Computed values

* carbon-doped oxide (SiCOH) with one CH3 for every three Si (amorphous Si30C10O55H30 model), one CO molecule: rev-vdW-DF2 on r2SCAN+rVV10 geometries (remark: not checked against measurements; the glass is a bond-switching model; in some cells the gas only turns or shifts at the saddle, or the top is approximate, as no saddle converged, or a lower path may be missing) 5-cell median of the bottleneck energy on the easiest permeation path through the glass, relative to the permeant in vacuum 0.48 eV
* Si36F8O68 model of FSG (SiOF) containing 7 atom % F, one Ar atom, at one cell's bottleneck, in a ring of 8 Si and 8 O atoms, centred 2.44 Å from the nearest atom of the undisturbed glass, closest contact Ar to O 2.76 Å: rev-vdW-DF2 on r2SCAN+rVV10 geometries (remark: not checked against measurements; the glass is a bond-switching model) overall permeation barrier along the optimal minimum-energy path (MEP) through the glass, referenced to the isolated gas species 0.54 eV, migration barrier from the lowest-energy site to the highest saddle point on the most favorable path through the glass 0.79 eV
* densified non-crystalline SiO2, one Xe atom, at one cell's bottleneck, in a ring of 9 Si and 9 O atoms, centred 1.64 Å from the nearest atom of the undisturbed glass, closest contact Xe to O 2.68 Å: r2SCAN+rVV10 (remark: not checked against measurements; the glass is a bond-switching model) overall permeation barrier along the optimal minimum-energy path (MEP) through the glass, referenced to the isolated gas species 4.49 eV, migration barrier from the lowest-energy site to the highest saddle point on the most favorable path through the glass 3.71 eV, ΔE_ZPE for the barrier to permeation 0.02 eV
* hydrogenated amorphous silicon carbonitride (a-SiCN:H, 21 at.% H, Si46N32C26H28 cell), one CO2 molecule, at one cell's bottleneck, in a ring of 10 Si, 6 C and 4 N atoms, centred 1.66 Å from the nearest atom of the undisturbed glass, closest contact O to H 2.18 Å: r2SCAN+rVV10 (remark: not checked against measurements; the glass is a bond-switching model; for the intact gas, which may also react with the glass) overall permeation barrier along the optimal minimum-energy path (MEP) through the glass, referenced to the isolated gas species 0.40 eV, migration barrier from the lowest-energy site to the highest saddle point on the most favorable path through the glass 0.84 eV, ΔE_ZPE for the barrier to permeation 0.03 eV
* amorphous BN with sp² bonding, one Ar atom: r2SCAN on r2SCAN+rVV10 geometries (remark: not checked against measurements; the glass is a bond-switching model; in some cells counted from a lower form of the glass, or one of the path's saddles is unconfirmed, so the barrier may be too low) 5-cell median of the bottleneck energy on the easiest permeation path through the glass, relative to the permeant in vacuum 3.70 eV, overall diffusion barrier along the optimal minimum-energy path (MEP) through the glass, referenced to the lowest-energy site (5-cell median) 3.71 eV
* borophosphosilicate glass with a 3:2:14 molar ratio of boron to phosphorus to silicon (model composition Si28B6P4O75), one triplet O2 molecule, at one cell's bottleneck, in a ring of 4 Si, 1 B, 2 P and 7 O atoms, centred 1.82 Å from the nearest atom of the undisturbed glass, closest contact O to O 2.43 Å: rev-vdW-DF2 on r2SCAN+rVV10 geometries (remark: not checked against measurements; the glass is a bond-switching model; the search can miss sites where the gas takes an electron or reacts) overall permeation barrier along the optimal minimum-energy path (MEP) through the glass, referenced to the isolated gas species 1.16 eV, migration barrier from the lowest-energy site to the highest saddle point on the most favorable path through the glass 1.42 eV
* glassy HfO2, one Kr atom, at one cell's bottleneck, in a ring of 5 Hf and 5 O atoms, centred 0.69 Å from the nearest atom of the undisturbed glass, closest contact Kr to Hf 2.53 Å: r2SCAN on r2SCAN+rVV10 geometries (remark: not checked against measurements; a learned potential made the glass; bonds of the glass change; a lower path may be missing) overall permeation barrier along the optimal minimum-energy path (MEP) through the glass, referenced to the isolated gas species 6.97 eV, migration barrier from the lowest-energy site to the highest saddle point on the most favorable path through the glass 5.26 eV
* amorphous carbon-doped silicon oxide (SiCOH) with a methyl/Si molar ratio of unity (represented by Si22C22O33H66), one HF molecule, at one cell's bottleneck, centred 1.32 Å from the nearest atom of the undisturbed glass, closest contact H to O 1.54 Å: PBE0-D3(BJ) on r2SCAN+rVV10 geometries (remark: not checked against measurements; the glass is a bond-switching model; a lower path may be missing) overall permeation barrier along the optimal minimum-energy path (MEP) through the glass, referenced to the isolated gas species -0.06 eV, migration barrier from the lowest-energy site to the highest saddle point on the most favorable path through the glass 0.41 eV
* a-SiBCN (8 at.% H, Si28B24N54C8H10 supercell), one NH3 molecule, at one cell's bottleneck, centred 1.47 Å from the nearest atom of the undisturbed glass, closest contact H to N 1.93 Å: rev-vdW-DF2 on r2SCAN+rVV10 geometries (remark: not checked against measurements; the glass is a bond-switching model; for the intact gas, which may also react with the glass; the gas only turns or shifts at the saddle; counted from a lower form of the glass; a lower path may be missing) overall permeation barrier along the optimal minimum-energy path (MEP) through the glass, referenced to the isolated gas species 2.36 eV, migration barrier from the lowest-energy site to the highest saddle point on the most favorable path through the glass 3.50 eV
* hydrogenated amorphous carbon (a-C:H) with 36% H (modelled as C96H54), one HF molecule: r2SCAN+rVV10 (remark: not checked against measurements; the glass is a bond-switching model) 5-cell median of the bottleneck energy on the easiest permeation path through the glass, relative to the permeant in vacuum 0.63 eV, E_perm incl. ZPE (top of easiest path through the glass vs. free gas, median of 5 cells) 0.69 eV, overall diffusion barrier along the optimal minimum-energy path (MEP) through the glass, referenced to the lowest-energy site (5-cell median) 1.15 eV, diffusion activation barrier ED with zero-point vibrational energy (deepest well to the highest point on the easiest path through the amorphous matrix, median for 5 cells) 1.16 eV
* amorphous silicon oxycarbide with 9% C and no H (modelled as Si42C10O64), one NH3 molecule, at one cell's bottleneck, in a ring of 9 Si and 9 O atoms, centred 2.39 Å from the nearest atom of the undisturbed glass, closest contact H to O 2.17 Å: rev-vdW-DF2 on r2SCAN+rVV10 geometries (remark: not checked against measurements; the glass is a bond-switching model; for the intact gas, which may also react with the glass) overall permeation barrier along the optimal minimum-energy path (MEP) through the glass, referenced to the isolated gas species 0.00 eV, migration barrier from the lowest-energy site to the highest saddle point on the most favorable path through the glass 1.07 eV
* glassy Al2SiO5, one triplet O2 molecule, at one cell's bottleneck, in a ring of 4 Al, 2 Si and 6 O atoms, centred 1.46 Å from the nearest atom of the undisturbed glass, closest contact O to O 2.38 Å: r2SCAN on r2SCAN+rVV10 geometries (remark: not checked against measurements; a learned potential made the glass; the search can miss sites where the gas takes an electron or reacts) overall permeation barrier along the optimal minimum-energy path (MEP) through the glass, referenced to the isolated gas species 2.69 eV, migration barrier from the lowest-energy site to the highest saddle point on the most favorable path through the glass 2.50 eV